DFT results

crystal  case  functional  remark  onset energy of the oxygen K-edge NEXAFS spectrum at the 0.25 Mb level [eV]  absorption-weighted mean photon energy ⟨E⟩ at the O K edge from 528 to 548 eV [eV]  X-ray absorption peak energy Ep (O K edge, 1st of 4 peaks) [eV]  O K-edge absorption peak energy (2nd of 4 peaks) [eV]  hν at O K-edge XAS peak 3 of 4 [eV]  O K-edge XANES peak energy (peak 4 of 4) [eV]
a-InGaZnO4 (low density, 4.75 g/cc)  O atom (neighbours Zn at 1.83 Å (which has 3 O), Ga at 1.88 Å (4 O), In at 2.08 Å (4 O); 3.21 Å from the defect) at an O vacancy (charge +2; the missing O was bonded to 2 In and 1 Zn; nearest metals Zn at 2.4 Å, Zn at 2.8 Å, In at 2.9 Å, Ga at 3.9 Å and Zn at 4.0 Å), 1 eV broadening, energy scale calibrated to ZnO's measured peak  LAK with a full core hole on r2SCAN geometries  such values missed their lab check; a learned potential made the glass; includes a lasting rearrangement of the glass  531.67  538.73  532.7  536.7  542.2  546.3